Q: What does r2SCAN give for a single H atom inserted into amorphous Ti35Si22N43 (energetically preferred site at half saturation, equilibrated with an ideal H2 gas reservoir, averaged over cells) (remark: not checked against measurements; a learned potential made the glass)?
A: The log10 of the gas pressure in bar (25 °C) is -5.3, the log10 of the gas pressure in bar (100 °C) is -2.9 and the log10 of the gas pressure in bar (400 °C) is 1.5.

Q: What does LC-ωPBE-D3(BJ)/SMD//B3LYP-D4 with no outer waters give for the substitution equilibrium [Hf(OH)6]²⁻ + C4H6O6 ⇄ [Hf(C4H3O6)(OH)3(H2O)]²⁻ + 2 H2O in aqueous medium (ligand, in any protonation state: L-tartrate) (remark: not checked against measurements, and ωB97M-V/SMD's mean absolute error on binding constants is 8.1 log units)?
A: The log10 of the equilibrium constant at 25 °C is 23.6.

Task: estimate the PBE0-D3(BJ)//ωB97X-D3(BJ) result for the gas-phase ion-pair formation e⁻ + FeCp(SiH3)(CO)2 → FeCp(SiH3)(CO)⁻ + CO⁺ + e⁻ (remark: not checked against measurements; the double hybrid and the other functionals disagree).
Answer: thermochemical threshold energy at 0 K 14.31 eV

Task: estimate the PBEsol at r²SCAN's lattice result for the O_{i}–H_{i} center in monoclinic ZrO2 [P21/c] (charge +1, at a 3-fold site of O, C1 symmetry, local vibrational mode: the 2nd highest of 3, shared by the defect's O and H) (remark: its lab check passed, but had no case like this).
Answer: harmonic wavenumber 886 cm-1

Task: estimate the HSE06 result for LaRh3 [P63/mmc] (r2SCAN-relaxed structure).
Answer: ballistic conductance per area (across the (0001) plane) 0.473 ×10¹⁵ S/m², ballistic conductance per area (across the (10-10) plane) 0.544 ×10¹⁵ S/m², ballistic conductance per area (across the (11-20) plane) 0.570 ×10¹⁵ S/m² and ballistic conductance per area (across the (10-11) plane) 0.553 ×10¹⁵ S/m²

Q: What does CCSD(T)//ωB97X-D3(BJ) give for the reaction MnF4(g) → MnF3(g) + F(g) (remark: not checked against measurements; some of this molecule's thresholds have a large triples correction)?
A: The bond dissociation energy at 0 K is 2.33 eV.

Q: What does r²SCAN + T-matrix and Boltzmann transport give for the Ti_{Ga} defect in ZnInGaO4 [R3m] (ordered structure, +1 charge state, defect concentration 1×10²⁰ cm⁻³, electron-phonon scattering neglected) (remark: this method missed its lab check on dopants that give free carriers; the defect's scattering is probably a little low; the real, disordered material conducts heat much less well)?
A: The mean phonon-defect scattering rate from the force-constant change alone (0.5 THz) is 0.0038 ns⁻¹, the mean phonon-defect scattering rate from the force-constant change alone (1 THz) is 0.055 ns⁻¹, the mean phonon-defect scattering rate from the force-constant change alone (1.5 THz) is 0.26 ns⁻¹, the mean phonon-defect scattering rate from the force-constant change alone (2 THz) is 0.88 ns⁻¹, the mean phonon-defect scattering rate from the force-constant change alone (3 THz) is 25 ns⁻¹ and the mean phonon-defect scattering rate from the force-constant change alone (4 THz) is 17 ns⁻¹.

Q: What does HSE06 give for Cd on Si's site in α-quartz SiO2 [P3221] (in its lowest form at each charge) (remark: the supercell may bias an open shell's anisotropy; not checked against measurements)?
A: The lowest principal value of the elastic dipole (positive if it expands the crystal) (charge -1, Fermi level at the valence band top) is 1.0 eV, the middle principal value of the elastic dipole (positive if it expands the crystal) (charge -1, Fermi level at the valence band top) is 3.5 eV and the highest principal value of the elastic dipole (positive if it expands the crystal) (charge -1, Fermi level at the valence band top) is 11.3 eV.